Computed values

According to r²SCAN+rVV10, monolayer PtSe2 on TiSe2 has an unrelaxed separation energy per unit area of 0.270 J m⁻², an interfacial spacing of 3.342 Å, a contact work function of 5.527 eV and a shift of the vacuum level caused by the 2D overlayer of -0.158 eV.

According to r²SCAN+rVV10, single-layer InSe supported on TaN(110) (remark: the sheet didn't stay whole) has an unrelaxed separation energy per unit area of 3.850 J m⁻², an interfacial spacing of 2.092 Å, a contact work function of 4.347 eV and a shift of the vacuum level caused by the 2D overlayer of 1.001 eV.

At the r²SCAN+rVV10 level, monolayer PtSe2 on Ta(110) (remark: the sheet didn't stay whole) shows an unrelaxed separation energy per unit area of 5.423 J m⁻², an interfacial spacing of 1.93 Å, a contact work function of 4.923 eV and a shift of the vacuum level caused by the 2D overlayer of 0.430 eV.

According to r²SCAN+rVV10, single-layer WSSe (Se side down) supported on NbSe2 has an unrelaxed separation energy per unit area of 0.311 J m⁻², an interfacial spacing of 3.436 Å, a contact work function of 5.750 eV and a shift of the vacuum level caused by the 2D overlayer of 0.200 eV.

At the r²SCAN+rVV10 level, monolayer phosphorene on Ni(111) shows an unrelaxed separation energy per unit area of 2.991 J m⁻², an interfacial spacing of 1.811 Å, a contact work function of 4.937 eV and a shift of the vacuum level caused by the 2D overlayer of -0.336 eV.

At the r²SCAN+rVV10 level, single-layer SnSe2 supported on RhTe2 shows an unrelaxed separation energy per unit area of 0.340 J m⁻², an interfacial spacing of 3.063 Å, a contact work function of 5.177 eV and a shift of the vacuum level caused by the 2D overlayer of 0.004 eV.

According to r²SCAN+rVV10, single-layer PbI2 supported on TiTe2 has an unrelaxed separation energy per unit area of 0.189 J m⁻², an interfacial spacing of 3.723 Å, a contact work function of 5.031 eV and a shift of the vacuum level caused by the 2D overlayer of -0.101 eV.

According to r²SCAN+rVV10, monolayer SnS on Td-WTe2 has an unrelaxed separation energy per unit area of 0.331 J m⁻², an interfacial spacing of 3.172 Å, a contact work function of 4.535 eV and a shift of the vacuum level caused by the 2D overlayer of 0.001 eV.

According to r²SCAN+rVV10, monolayer ZrSe3 on Cu3Au(111) (remark: the sheet didn't stay whole) has an unrelaxed separation energy per unit area of 1.420 J m⁻², an interfacial spacing of 2.40 Å, a contact work function of 4.808 eV and a shift of the vacuum level caused by the 2D overlayer of 0.078 eV.

At the r²SCAN+rVV10 level, monolayer PtSe2 on W(110) (remark: the sheet didn't stay whole) shows an unrelaxed separation energy per unit area of 2.099 J m⁻², an interfacial spacing of 2.332 Å, a contact work function of 4.979 eV and a shift of the vacuum level caused by the 2D overlayer of 0.026 eV.

At the r²SCAN+rVV10 level, monolayer HfSe2 on Ti(10-10) (remark: the sheet didn't stay whole) shows an unrelaxed separation energy per unit area of 2.689 J m⁻², an interfacial spacing of 1.665 Å, a contact work function of 3.947 eV and a shift of the vacuum level caused by the 2D overlayer of 0.970 eV.

At the r²SCAN+rVV10 level, single-layer WSe2 supported on Mo(111) shows an unrelaxed separation energy per unit area of 1.292 J m⁻², an interfacial spacing of 2.182 Å, a contact work function of 4.030 eV and a shift of the vacuum level caused by the 2D overlayer of 0.162 eV.